r2SCAN meta-GGA predicts that Rh₂MoB₄ (Immm) has a plasma frequency of 4.48 eV, a rms Fermi velocity of 5.32 ×10⁵ m/s, a resistivity times mean free path of 14.0 ×10⁻¹⁶ Ω m², a lowest plasma frequency of 3.59 eV, a highest plasma frequency of 5.22 eV and a resistivity times mean free path along best axis of 10.7 ×10⁻¹⁶ Ω m².